[PBEsol, fully quasi-harmonic] DyTl3 [Pm-3m]: full-QHA α_V/3 at 300 K (PBEsol) = 23.8 ppm/K